Simulation summary

PBEsol gives CuAgAl2Te4 in I-4 a bulk modulus K of 54 GPa.
PBEsol predicts that Ti$_{2}$TaNbC$_{4}$ in P4mm, #99 has a bulk modulus K of 299 GPa.
PET-OMat-S (machine-learned potential) predicts that Ag2FeSnS4 in Pmn21 (remark: not the ground state) has a bulk modulus K of 56 GPa.
PBEsol gives Zn$_{3}$Al$_{3}$As$_{2}$PS$_{3}$ in Cm, #8 a bulk modulus K of 75 GPa.
PBEsol predicts that Pb$_{3}$SnSSe$_{3}$ in Cm, #8 (remark: doubtful: it relaxed to a cell whose proportions differ from the given one's by over 8%) has a bulk modulus K of 55 GPa.
PBEsol gives Sc$_{2}$NiIn$_{2}$Sn$_{4}$ in Cmmm, #65 a bulk modulus K of 76 GPa.
PBEsol gives Li$_{2}$BaP$_{2}$ in Fmmm, #69 a bulk modulus K of 47 GPa.
MACE-MPA-0+D3(BJ) (machine-learned potential) predicts that In$_{3}$GaAlAs$_{3}$Sb$_{2}$ in Cm, #8 has a bulk modulus K of 54 GPa.
PET-MAD-S 1.6 (machine-learned potential) gives Rb2KAt3 in P-3m1 a bulk modulus K of 9 GPa.
PET-OMat-S (machine-learned potential) predicts that EuZn$_{11}$ in I4$_{1}$/amd, #141 has a bulk modulus K of 70 GPa.
PBEsol predicts that CaYZn$_{4}$ in Immm, #71 has a bulk modulus K of 62 GPa.
PET-MAD-S 1.6 (machine-learned potential) predicts that MgIr$_{4}$ in I4/m, #87 has a bulk modulus K of 204 GPa.
SevenNet-0 (machine-learned potential) predicts that Ga$_{2}$BiSbO$_{8}$ in Cmmm, #65 has a bulk modulus K of 150 GPa.
PET-OMAD-S+D3(BJ) (machine-learned potential) gives SrMg$_{5}$Te$_{5}$Se in Cm, #8 a bulk modulus K of 52 GPa.
PET-OMAD-S (machine-learned potential) predicts that Sr$_{7}$CaRu$_{4}$Ga$_{4}$ in R3m, #160 has a bulk modulus K of 41 GPa.
MACE-MPA-0 (machine-learned potential) gives Ti4AlCNO in Imm2 a bulk modulus K of 149 GPa.
PBEsol predicts that Ir$_{3}$Ni$_{7}$ in C2/m, #12 has a bulk modulus K of 279 GPa.
MACE-MPA-0+D3(BJ) (machine-learned potential) gives Cs$_{2}$MgBr$_{4}$ in I4/mmm, #139 a bulk modulus K of 18 GPa.
PBEsol gives Sr$_{2}$Pd$_{3}$ZnSi$_{4}$ in P-4m2, #115 a bulk modulus K of 102 GPa.
PET-OMat-S (machine-learned potential) gives LaNi$_{2}$Ga$_{5}$ in Immm, #71 a bulk modulus K of 86 GPa.
PET-OMat-S (machine-learned potential) predicts that Mo2NiPd11Zn2 in I4/mmm has a bulk modulus K of 169 GPa.
PET-OMat-S (machine-learned potential) gives Tl$_{2}$ZnSiTe$_{4}$ in I-42m, #121 a bulk modulus K of 21 GPa.
PBEsol predicts that CaFePN in P4/nmm, #129 has a bulk modulus K of 145 GPa.
PET-MAD-S 1.6 (machine-learned potential) gives La$_{8}$Si$_{7}$Ge in Cm, #8 a bulk modulus K of 59 GPa.